DFT results

crystal	symmetry	functional	result
LaPd	No. 63	r2SCAN	average QTAIM charge of La 1.38 e; average QTAIM charge of Pd -1.38 e
C18H30Ni2O24Zn	No. 5	r2SCAN+U+rVV10	average QTAIM charge of Zn 1.45 e; average QTAIM charge of Ni 1.42 e; average QTAIM charge of H 0.53 e; average QTAIM charge of C 0.56 e; average QTAIM charge of O -1.26 e